{"compound": "alpha-Al2O3", "system": "Y–H complex (Y_Al–H_i), charge +1", "method": "DFT (r2SCAN)", "remark": "such values missed their lab check", "initial-state ΔBE(O 1s) vs. defect-free crystal (single atom at r = 2.8 Å from defect center) [eV]": 0.15, "initial-state ΔBE(O 1s) vs. defect-free crystal (single atom at r = 2.9 Å from defect center) [eV]": 0.55, "initial-state O 1s core-level binding-energy shift relative to the perfect crystal (single atom 3.4 Å from the defect center, lower value of the 2 inequivalent sites at that distance) [eV]": 0.10, "initial-state O 1s core-level binding energy shift relative to the pristine crystal for an atom 3.4 Å from the defect center (higher value of 2 inequivalent site types at that distance) [eV]": 0.41, "initial-state ΔBE(O 1s) vs. defect-free crystal (single atom at r = 3.5 Å from defect center) [eV]": 0.45, "initial-state ΔBE(O 1s) vs. defect-free crystal (single atom at r = 4.0 Å from defect center) [eV]": 0.53}
{"compound": "beta-Ga2O3", "system": "Be–Ti complex (Be_Ga–Ti_Ga), charge 0, on the Ga site with 4 O at 1.84 to 1.87 Å and the Ga site with 6 O at 1.94 to 2.08 Å", "method": "DFT (r2SCAN)", "remark": "such values missed their lab check", "O 1s binding-energy shift from the defect-free crystal in the initial-state approximation (average of 2 atoms 3.1 Å from the defect center) [eV]": 0.15, "initial-state ΔBE(O 1s) vs. defect-free crystal (single atom at r = 3.8 Å from defect center) [eV]": -0.06}
{"compound": "ordered Hf0.5Zr0.5O2", "space_group": "Pc", "system": "La–N complex (La_Zr–N_O), polar orthorhombic phase, Hf and Zr in alternate (001) planes, charge 0, on the O site with 2 Zr at 2.04 to 2.16 Å and 1 Hf at 2.13 Å", "method": "DFT (r2SCAN)", "remark": "such values missed their lab check", "initial-state ΔBE(O 1s) vs. defect-free crystal (single atom at r = 2.5 Å from defect center) [eV]": -0.19, "initial-state ΔBE(O 1s) vs. defect-free crystal (single atom at r = 2.6 Å from defect center) [eV]": 0.29, "initial-state ΔBE(O 1s) vs. defect-free crystal (single atom at r = 2.7 Å from defect center) [eV]": -0.29, "initial-state ΔBE(O 1s) vs. defect-free crystal (single atom at r = 2.8 Å from defect center) [eV]": 2.13, "initial-state O 1s core-level binding-energy shift relative to the perfect crystal (single atom 2.9 Å from the defect center, lower value of the 2 inequivalent sites at that distance) [eV]": -0.15, "initial-state O 1s core-level binding energy shift relative to the pristine crystal for an atom 2.9 Å from the defect center (higher value of 2 inequivalent site types at that distance) [eV]": 0.22}
{"compound": "monoclinic HfO2", "space_group": "P21/c", "system": "Si–Sr complex (Si_Hf–Sr_Hf), charge -2", "method": "DFT (r2SCAN)", "remark": "such values missed their lab check", "initial-state ΔBE(O 1s) vs. defect-free crystal (single atom at r = 4.1 Å from defect center) [eV]": -0.85}
{"compound": "monoclinic ZrO2", "system": "Cl–Hf complex (Cl_O–Hf_Zr), charge +1, on the O site with 3 Zr at 2.05 to 2.16 Å", "method": "DFT (r2SCAN)", "remark": "such values missed their lab check", "initial-state O 1s core-level binding-energy shift relative to the perfect crystal (single atom 2.2 Å from the defect center, lower value of the 2 inequivalent sites at that distance) [eV]": 0.02, "initial-state O 1s core-level binding energy shift relative to the pristine crystal for an atom 2.2 Å from the defect center (higher value of 2 inequivalent site types at that distance) [eV]": 0.20, "initial-state O 1s core-level binding-energy shift relative to the perfect crystal (single atom 2.3 Å from the defect center, lower value of the 2 inequivalent sites at that distance) [eV]": 0.11, "initial-state O 1s core-level binding energy shift relative to the pristine crystal for an atom 2.3 Å from the defect center (higher value of 2 inequivalent site types at that distance) [eV]": 0.28, "initial-state ΔBE(O 1s) vs. defect-free crystal (single atom at r = 2.9 Å from defect center) [eV]": 0.30, "initial-state ΔBE(O 1s) vs. defect-free crystal (single atom at r = 3.2 Å from defect center) [eV]": 0.50}